Computed values

Calculations on orthorhombic Pt7Ge2B2 (space group Cmmm) with DFT-r2SCAN yield a real part of the dielectric function at 633 nm of -0.48 and an absorptive part ε_2 of the complex permittivity for 633 nm light of 25.
Calculations on tetragonal Sc4ZrN4 (space group I4/m) with DFT-r2SCAN yield a real part of the dielectric function at 633 nm of -2.4 and an absorptive part ε_2 of the complex permittivity for 633 nm light of 7.0.
With DFT-r2SCAN, we obtain for tetragonal Au3GaSn2 (space group I4/mmm) a real part of the dielectric function at 633 nm of -28 and an absorptive part ε_2 of the complex permittivity for 633 nm light of 23.
Calculations on orthorhombic Sc2Pd4GaSi (space group Amm2) with DFT-r2SCAN yield a real part of the dielectric function at 633 nm of -0.30 and an absorptive part ε_2 of the complex permittivity for 633 nm light of 17.
Calculations on orthorhombic Ru6AlSi5 (space group Immm) with DFT-r2SCAN yield a real part of the dielectric function at 633 nm of 8.7 and an absorptive part ε_2 of the complex permittivity for 633 nm light of 9.2.
Calculations on orthorhombic MgIrSi2 (space group Cmcm) with DFT-r2SCAN yield a real part of the dielectric function at 633 nm of 7.5 and an absorptive part ε_2 of the complex permittivity for 633 nm light of 11.
With DFT-r2SCAN, we obtain for LaRhIn (space group P-62m) a real part of the dielectric function at 633 nm of 4.4 and an absorptive part ε_2 of the complex permittivity for 633 nm light of 20.
Calculations on monoclinic Y8CoIr2 (space group C2/m) with DFT-r2SCAN yield a real part of the dielectric function at 633 nm of -0.28 and an absorptive part ε_2 of the complex permittivity for 633 nm light of 16.
Calculations on tetragonal Y2HfPt2 (space group P4/mbm) with DFT-r2SCAN yield a real part of the dielectric function at 633 nm of 0.41 and an absorptive part ε_2 of the complex permittivity for 633 nm light of 22.
With DFT-r2SCAN, we obtain for tetragonal Cu2Au2Sb (space group P4/mbm) a real part of the dielectric function at 633 nm of -15 and an absorptive part ε_2 of the complex permittivity for 633 nm light of 21.
With r2SCAN+rVV10, we obtain for La5SbS4 (space group I4/mmm) a real part of the dielectric function at 633 nm of 0.75 and an absorptive part ε_2 of the complex permittivity for 633 nm light of 3.1.
With DFT-r2SCAN, we obtain for rhombohedral La2Au2Zn15 (space group R-3m) a real part of the dielectric function at 633 nm of -8.0 and an absorptive part ε_2 of the complex permittivity for 633 nm light of 27.
Calculations on Sc4Rh2PtSn (space group R-3m) with DFT-r2SCAN yield a real part of the dielectric function at 633 nm of -2.2 and an absorptive part ε_2 of the complex permittivity for 633 nm light of 7.1.
Calculations on tetragonal NdCoAsO (space group P4/nmm) with DFT-r2SCAN yield a real part of the dielectric function at 633 nm of 2.6 and an absorptive part ε_2 of the complex permittivity for 633 nm light of 9.5.
With DFT-r2SCAN, we obtain for tetragonal ordered Ba0.5Sr0.5Zn (space group P4/mmm) a real part of the dielectric function at 633 nm of -7.3 and an absorptive part ε_2 of the complex permittivity for 633 nm light of 12.
With DFT-r2SCAN, we obtain for ScPd6Sn (space group P4/mmm) a real part of the dielectric function at 633 nm of -1.0 and an absorptive part ε_2 of the complex permittivity for 633 nm light of 24.
With DFT-r2SCAN, we obtain for cubic zirconium(III) nitride a real part of the dielectric function at 633 nm of -14 and an absorptive part ε_2 of the complex permittivity for 633 nm light of 1.4.
With DFT-r2SCAN, we obtain for tetragonal Ba2Au4AlGe3 (space group P-4m2) a real part of the dielectric function at 633 nm of -1.3 and an absorptive part ε_2 of the complex permittivity for 633 nm light of 15.
With DFT-r2SCAN, we obtain for HoRhGe2 (space group Immm) a real part of the dielectric function at 633 nm of 5.0 and an absorptive part ε_2 of the complex permittivity for 633 nm light of 16.
With DFT-r2SCAN, we obtain for Pd4GeSi3 (space group Pm) a real part of the dielectric function at 633 nm of 4.5 and an absorptive part ε_2 of the complex permittivity for 633 nm light of 19.
Calculations on Au4SiBi (space group Cmcm) with DFT-r2SCAN yield a real part of the dielectric function at 633 nm of -8.2 and an absorptive part ε_2 of the complex permittivity for 633 nm light of 26.
Calculations on Heusler ErPd2In with DFT-r2SCAN yield a real part of the dielectric function at 633 nm of -7.9 and an absorptive part ε_2 of the complex permittivity for 633 nm light of 4.8.
With DFT-r2SCAN, we obtain for monoclinic SrMgCu (space group C2/m) a real part of the dielectric function at 633 nm of -9.8 and an absorptive part ε_2 of the complex permittivity for 633 nm light of 9.1.
With DFT-r2SCAN, we obtain for LaRh4O8 (space group R-3m) a real part of the dielectric function at 633 nm of 7.1 and an absorptive part ε_2 of the complex permittivity for 633 nm light of 0.32.
With DFT-r2SCAN, we obtain for monoclinic Y3Cu4Al2 (space group C2/m) a real part of the dielectric function at 633 nm of -9.4 and an absorptive part ε_2 of the complex permittivity for 633 nm light of 12.
With DFT-r2SCAN, we obtain for tetragonal V2Ru3Pt (space group I41/amd) a real part of the dielectric function at 633 nm of -6.0 and an absorptive part ε_2 of the complex permittivity for 633 nm light of 42.
With DFT-r2SCAN, we obtain for tetragonal SrRhAsF (space group P4/nmm) a real part of the dielectric function at 633 nm of 9.3 and an absorptive part ε_2 of the complex permittivity for 633 nm light of 3.6.
With DFT-r2SCAN, we obtain for orthorhombic Sc2ZrNi4Ge2Si2 (space group Immm) a real part of the dielectric function at 633 nm of 6.3 and an absorptive part ε_2 of the complex permittivity for 633 nm light of 18.
With DFT-r2SCAN, we obtain for Ti5Pd5Cu2 (space group C2/m) a real part of the dielectric function at 633 nm of 2.8 and an absorptive part ε_2 of the complex permittivity for 633 nm light of 21.
Calculations on Cu2TeBr (space group P4mm) with r2SCAN+rVV10 yield a real part of the dielectric function at 633 nm of 1.9 and an absorptive part ε_2 of the complex permittivity for 633 nm light of 2.7.
Calculations on Pd2Cu2Ag3 (space group Cmmm) with DFT-r2SCAN yield a real part of the dielectric function at 633 nm of -8.8 and an absorptive part ε_2 of the complex permittivity for 633 nm light of 14.
With DFT-r2SCAN, we obtain for tetragonal Hf2TaAl (space group P4/mmm) a real part of the dielectric function at 633 nm of 4.9 and an absorptive part ε_2 of the complex permittivity for 633 nm light of 17.